First-principles data

At the PBE level, InGaBAl3N6 (space group Cm, No. 8) (remark: doubtful: the cell and its end members may not have kept one structure) shows an energy of mixing from InGa2Al3N6 and InB2Al3N6 in the P1 structure of 66.63 meV/atom.